Task: estimate the r2SCAN result for ZnMnO₃ (R3c).
Answer: B_0 221 GPa

Experimentally, HgTe (zincblende, F-43m) has a bulk modulus of 43 GPa.
Task: estimate the r²SCAN+rVV10 result for HgTe (mercury telluride) (Pa3̄).
Answer: B_0 42 GPa

Q: What does r2SCAN give for SrMg3Ag2 (P6/mmm)?
A: The B_0 is 43 GPa.

Task: estimate the r²SCAN+U result for MgFe₂PdO₆ (R3).
Answer: B_0 196 GPa

Q: What does r2SCAN give for Co₃AlSi₅ (Imm2)?
A: The B_0 is 182 GPa.

Task: estimate the r2SCAN result for MgSb2Se4 (Pnma).
Answer: B_0 26 GPa

Task: estimate the r2SCAN result for TiAl3-type NbGa₃.
Answer: B_0 137 GPa

Task: estimate the r2SCAN result for ReIrSi2 (P21).
Answer: B_0 206 GPa